Calculated properties

## orthorhombic NiSb2 (#58)
PBEsol results
formation energy from the elements: -0.24 eV per atom
experiment: formation enthalpy = -74.1 kJ/mol (ε)

## rhombohedral Mg3ZnSi4N8 (#166)
SevenNet-l3i5 (machine-learned potential) results
V/N: 8.7 Å^3/atom

## rhombohedral Ag3NbTe3S (#160)
PBEsol results
V/N: 29.5 Å^3/atom

## trigonal Sc3InGa2N6 (#156)
PBEsol results
average electron effective mass: 0.27 mₑ